DFT results

crystal & symmetry & case & theory & B$_0$ [GPa] & expt. \\
\hline
Ga$_5$P$_4$As & Imm2 & on the lattice of Al5P4As & GFN1-xTB (tight binding) & 88 & - \\
NbNa$_2$SbO$_6$ & R-3 & - & SevenNet-0 (machine-learned potential) & 133 & - \\
SiC & P3m1 & - & EDIP (force field) & 226 & SiC (β (cubic), F-43m): bulk modulus 224 GPa \\
fcc Mg & - & - & GGA-PBE & 36 & Mg (P63/mmc): bulk modulus 35.4 GPa (300 K) \\